{"compound": "stannous oxide", "space_group": "Pca21, No. 29", "system": "+1.5% strain applied along the [100] axis", "method": "rev-vdW-DF2", "me* [m_e]": 0.54}
{"compound": "Ti2Pd2GaSb", "space_group": "Ama2, No. 40", "system": "at a pressure of 10 GPa", "method": "r²SCAN", "remark": "doubtful", "me* [m_e]": 1.06}
{"compound": "Ba2AuN", "space_group": "R3m, No. 160", "method": "MS-B86bl", "me* [m_e]": 0.42}
{"compound": "Li2MgZnN2", "space_group": "R3m, No. 160", "method": "HSE06", "me* [m_e]": 0.23}